First-principles data

1. Zr-Al compound Zr3Al [Pm-3m, No. 221], one excess Zr atom, in an Al site, the original Al pushed off it: RPBE + dilute-defect thermodynamics (remark: not checked against measurements; a host atom left its site as it relaxed) effective defect formation energy in the stoichiometric compound at low temperature 4.04 eV